Simulation summary

Task: estimate the DFT-r2SCAN result for InKSiTe<sub>4</sub> in I222.
Answer: D<sub>calc</sub> 4.28 g/cm^3, decomposition energy (negative if stable) -8 meV atom⁻¹ and atomisation energy per atom 2.99 eV per atom

Q: What does DFT-r2SCAN give for the (1 1 1) surface of Y<sub>2</sub>H<sub>3</sub>F in Pn-3m?
A: The WF is 2.57 eV.

Task: estimate the r²SCAN+rVV10 result for ZnHg<sub>2</sub>As<sub>2</sub> in P2<sub>1</sub>2<sub>1</sub>2<sub>1</sub>.
Answer: D<sub>calc</sub> 8.36 g/cm^3 and atomisation energy per atom 1.85 eV per atom

Task: estimate the r²SCAN+U+rVV10 result for Co<sub>2</sub>Ca<sub>2</sub>O<sub>5</sub> in Pnma.
Answer: maximum local magnetic moment 2.77 Bohr magnetons and magnitude of the spin polarization at the Fermi level 80 %

Q: What does DFT-r2SCAN give for the (1 1 1) surface of BeOsSi in Fdd2 (remark: may be polar)?
A: The surface energy σ is 2.72 J/m2.

Q: What does DFT-r2SCAN give for Rb6BaBi7O21 in R-3?
A: The shear modulus μ is 84 GPa and the Young's modulus is 201 GPa.

Task: estimate the DD-r²SCANH with spin-orbit coupling result for ordered MgSiAs<sub>1.5</sub>P<sub>0.5</sub> in C2.
Answer: energy by which the lowest direct gap exceeds the band gap with the DD-r2SCANH functional 0.00 eV

Q: What does DFT-r2SCAN give for the (1 1 0) surface of AlRhRuTi in F-43m?
A: The surface energy σ is 2.67 J/m2.

Q: What does r²SCAN+rVV10, from the optical spectrum give for BiPbBa<sub>2</sub>O<sub>6</sub> in R-3?
A: The Drude plasma frequency is 3.45 eV.

Task: estimate the r²SCAN+U result for Cu<sub>2</sub>La<sub>2</sub>O<sub>5</sub> in Pbam.
Answer: E<sub>form</sub> -2.46 eV per atom

Q: What does DFT-r2SCAN give for L21 InCu<sub>2</sub>Dy?
A: The D<sub>calc</sub> is 9.47 g/cm^3, the decomposition energy (negative if stable) is 30 meV atom⁻¹ and the D(E<sub>F</sub>) is 0.32 per eV per atom.

Task: estimate the AMSET without the carriers' screening of phonons (r²SCAN's bands fitted to HSE06's, with spin-orbit coupling) result for half-Heusler BiNiLu (temperature: 300, bands: hse06, carriers: holes, doping: 19).
Answer: p-type carrier mobility at 300 K computed with AMSET 833 cm2/V·s, second-best-axis μ<sub>p</sub> at 300 K computed with AMSET 833 cm2/V·s, relative contribution of polar optical phonons to hole scattering in the pure crystal at 300 K 91 %, hole POP scattering rate at 300 K (undoped crystal) 6.3 per ps, μ<sub>p</sub> from AMSET at 300 K and 10¹⁹ holes/cm³ 489 cm2/V·s and AMSET electrical conductivity at 300 K for a hole concentration of 10¹⁹ cm⁻³ 942 S/cm

Q: What does r²SCAN+rVV10 give for Cu6As4S9 in P21?
A: The calculated bandgap energy is 0.17 eV.

Task: estimate the Boltzmann equation in PET-MAD, on a structure that the potential relaxed and DFT didn't result for HgInPS in P3m1 (temperature: 300).
Answer: average lattice thermal conductivity at 300 K from the Boltzmann transport equation with a machine-learned potential 2.84 W/mK, lattice thermal conductivity along the most conductive direction at 300 K from the Boltzmann transport equation with a machine-learned potential 3.25 W/mK, κ<sub>L</sub> along the lowest-κ direction at 300 K (MLIP, BTE) 2.03 W/mK, κ<sub>L</sub> anisotropy (max/min) at 300 K from the phonon BTE with an ML potential 1.60, isotopically pure mean κ<sub>L</sub> at 300 K (MLIP, BTE) 2.85 W/mK and mean relative phonon linewidth at 300 K (BTE, machine-learning potential) 3.05 %

Q: What does r²SCAN+D4 give for ordered GaGe<sub>0.75</sub>Si<sub>0.25</sub>Se in R-3m?
A: The calculated bandgap energy is 0.84 eV.

Q: What does DFT-r2SCAN give for Ag<sub>4</sub>TlS<sub>3</sub> in P4/mmm?
A: The E<sub>form</sub> is -0.12 eV per atom.

Q: What does phonons at Γ and the response to a field (r²SCAN+rVV10) give for Cd3Te2S in P3m1?
A: The static dielectric constant ε<sub>s</sub> (AMSET input) is 10.6 and the ħω_po is 25 meV.

Task: estimate the r²SCANh result for TaCdCaN<sub>3</sub> in Cc.
Answer: mean atomic volume 15.9 A^3/atom

Task: estimate the DFT-r2SCAN result for GeAsTe3 in P21/m.
Answer: electron-phonon resistivity at 300 K 140.3 micro-ohm cm

Task: estimate the DFT-PBEsol result for Mg<sub>14</sub>Sc<sub>2</sub>N<sub>3</sub> in P-3m1.
Answer: E<sub>form</sub> -0.52 eV per atom

Q: What does DFT-r2SCAN give for pyrite-type AuSb<sub>2</sub>?
A: The RMS Fermi velocity v<sub>F</sub>,rms is 7.75 10⁵ m/s, the ħω_p,a is 4.88 eV, the plasma frequency for light polarized along b is 4.88 eV and the unscreened plasma frequency along c is 4.88 eV.

Task: estimate the Boltzmann equation in r²SCAN result for AlMgLiF<sub>6</sub> in P4<sub>2</sub>nm (temperature: 300).
Answer: average lattice thermal conductivity at 300 K (r2SCAN) 7.1 W/mK, minimum principal component of κ<sub>ph</sub>(300 K) from the BTE at the r²SCAN level 6.82 W/mK, lattice thermal conductivity anisotropy ratio κ<sub>max</sub>/κ<sub>min</sub> at 300 K (BTE, r2SCAN) 1.06, mean phonon Γ/ω at 300 K (r2SCAN BTE) 2.30 % and ratio of coherence conductivity κ<sub>c</sub> to total lattice thermal conductivity κ<sub>L</sub> at 300 K (BTE with the r2SCAN functional) 11.00 %

Q: What does DFT-r2SCAN give for Zr<sub>2</sub>HfGeO<sub>8</sub> in I-42m?
A: The incompressibility is 224 GPa.

Task: estimate the an independent-particle absorption spectrum (r²SCAN+rVV10, shifted to HSE06's gap) result for BaTl<sub>4</sub>Se<sub>7</sub> in P42<sub>1</sub>2.
Answer: IPA birefringence Δn(0) in the static limit 0.467, spread in the absorption edge across light polarizations 0.19 eV, long-wavelength refractive index (IPA) 3.35, high-frequency dielectric constant ε<sub>∞</sub> in the independent-particle approximation 11.24, maximum theoretical power conversion efficiency (PCE) of a solar absorber layer 50 nm thick 14.3 % and calculated absorption onset offset E<sub>onset</sub> − E<sub>g</sub> 0.12 eV